When Al_Sn in 2H-tin disulfide is calculated with r²SCAN+rVV10 with HSE06 band edges, the unpaired-spin count for q = 0 is 1 and the unpaired-spin count for q = -1 is 0.00.

When Co_i in rhombohedral barium titanate is calculated with r²SCAN with HSE06 band edges (remark: further charges may be stable), the unpaired-spin count for q = +4 is 3, the unpaired-spin count for q = +3 is 2, the unpaired-spin count for q = +2 is 1 and the unpaired-spin count for q = +1 is 0.00.

We ran r²SCAN with HSE06 band edges on Cr_As in orthorhombic AgSrAsO4 [Cmcm] and found that its unpaired-spin count for q = +1 is 0.00, its unpaired-spin count for q = 0 is 1 and its unpaired-spin count for q = -1 is 2.

When S_F in monoclinic CsSiP2O7F [P21] is calculated with r²SCAN with HSE06 band edges (remark: further charges may be stable), the unpaired-spin count for q = +3 is 0.00, the unpaired-spin count for q = +1 is 0.00, the unpaired-spin count for q = 0 is 1 and the unpaired-spin count for q = -1 is 0.00.